Simulation summary

Compound; Space group; Case; Method; Work function φ [eV]; expt.
CaRhIn4; Pmma, no. 51; (001) surface, terminated by Ca over 2 In; r²SCAN; 3.5; -
yttrium dodecaboride; Fm-3m, no. 225; (100) surface, terminated by YB4 over 4 B; r²SCAN; 3.5; YB12 (Fm-3m): work function 4.59 eV (298 K)